Calculated properties

mBJ run on Ca2ZrO2Se2 in I4/mmm, No. 139 finished: electron effective mass = 0.80 electron masses
GGA-PBEsol run on Pt5SnSb in P4/mmm, No. 123 finished: formation energy = -0.32 eV per atom
GGA-PBEsol run on BiNbO4 in C2/c, No. 15 finished: onset of strong absorption (10 per μm) = 2.774 eV, reflectance at 589 nm = 24.59 %, refractive index at 589 nm = 2.968, extinction coefficient at 589 nm = 0.000, refractive index at 193 nm = 2.251, extinction coefficient at 193 nm = 1.754
PBEsol+D3(BJ) run on C10H6Cl2N2S2 in P-1, at 2 GPa finished: hole mass (harmonic mean over directions) = 3.500 m_e